{"formula": "monoclinic HfO2", "sg": "P21/c", "case": "H–La defect pair (H_{i}–La_{Hf}), charge 0, C1 symmetry, atom: the defect's H, with 1 O, 1 Hf and 1 La as neighbours", "xc": "DFT-r2SCAN", "on-site force constant (stiffest axis, with all other atoms held) [eV/Å²]": 43.0, "on-site force constant (middle axis, with all other atoms held) [eV/Å²]": 3.09, "on-site force constant (softest axis, with all other atoms held) [eV/Å²]": 1.61, "harmonic zero-point energy with H less that with D [meV]": 88}
{"formula": "4H-SiC", "case": "vacancy–Mg defect pair (V_{C}–Mg_{Si}), 4H polytype, charge -2, Cs symmetry, atom: the defect's Mg, with 3 C as neighbours", "xc": "DFT-r2SCAN", "on-site force constant (stiffest axis, with all other atoms held) [eV/Å²]": 13.3, "on-site force constant (middle axis, with all other atoms held) [eV/Å²]": 11.0, "on-site force constant (softest axis, with all other atoms held) [eV/Å²]": 6.58}
{"formula": "zinc-blende InP", "case": "S–N defect pair (S_{P}–N_{P}), charge +1, Cs symmetry, atom: the defect's N, with 4 In as neighbours", "xc": "DFT-r2SCAN", "on-site force constant (stiffest axis, with all other atoms held) [eV/Å²]": 10.3, "on-site force constant (middle axis, with all other atoms held) [eV/Å²]": 9.28, "on-site force constant (softest axis, with all other atoms held) [eV/Å²]": 8.54}
{"formula": "zinc-blende ZnSe", "sg": "F-43m", "case": "interstitial H, charge -1, C2v symmetry, atom: the defect's H, with 2 Zn as neighbours", "xc": "DFT-r2SCAN", "remark": "the structure may be metastable in r2SCAN", "on-site force constant (stiffest axis, with all other atoms held) [eV/Å²]": 6.60, "on-site force constant (middle axis, with all other atoms held) [eV/Å²]": 4.41, "on-site force constant (softest axis, with all other atoms held) [eV/Å²]": 2.07, "harmonic zero-point energy with H less that with D [meV]": 57}
{"formula": "zinc-blende GaP", "case": "O–O defect pair (O_{P}–O_{P}), charge -2, C1 symmetry, atom: the defect's O with the shorter distance to its nearest Ga, with 3 Ga as neighbours", "xc": "DFT-r2SCAN", "remark": "the cell may be too small", "on-site force constant (stiffest axis, with all other atoms held) [eV/Å²]": 19.6, "on-site force constant (middle axis, with all other atoms held) [eV/Å²]": 9.46, "on-site force constant (softest axis, with all other atoms held) [eV/Å²]": 3.09}
{"formula": "wurtzite GaN", "sg": "P63mc", "case": "Si–In defect pair (Si_{Ga}–In_{Ga}), charge +1, C1 symmetry, atom: the defect's Si, with 4 N as neighbours", "xc": "DFT-r2SCAN", "on-site force constant (stiffest axis, with all other atoms held) [eV/Å²]": 31.9, "on-site force constant (middle axis, with all other atoms held) [eV/Å²]": 30.5, "on-site force constant (softest axis, with all other atoms held) [eV/Å²]": 28.5}
{"formula": "wurtzite AlN", "case": "Si–Ga defect pair (Si_{Al}–Ga_{Al}), charge +1, C1 symmetry, atom: the defect's Si, with 4 N as neighbours", "xc": "DFT-r2SCAN", "on-site force constant (stiffest axis, with all other atoms held) [eV/Å²]": 32.1, "on-site force constant (middle axis, with all other atoms held) [eV/Å²]": 31.7, "on-site force constant (softest axis, with all other atoms held) [eV/Å²]": 29.8}
{"formula": "cubic Y2O3", "sg": "Ia-3", "case": "O–O defect pair (O_{i}–O_{i}), charge 0, C1 symmetry, atom: the defect's O with the longer distance to its nearest O, with 1 O and 3 Y as neighbours", "xc": "DFT-r2SCAN", "on-site force constant (stiffest axis, with all other atoms held) [eV/Å²]": 27.3, "on-site force constant (middle axis, with all other atoms held) [eV/Å²]": 13.7, "on-site force constant (softest axis, with all other atoms held) [eV/Å²]": 5.43}
{"formula": "theta-Al2O3", "case": "interstitial H, charge -1, Cs symmetry, atom: the defect's H, with 2 Al as neighbours", "xc": "DFT-r2SCAN", "on-site force constant (stiffest axis, with all other atoms held) [eV/Å²]": 15.5, "on-site force constant (middle axis, with all other atoms held) [eV/Å²]": 11.8, "on-site force constant (softest axis, with all other atoms held) [eV/Å²]": 5.41, "harmonic zero-point energy with H less that with D [meV]": 90}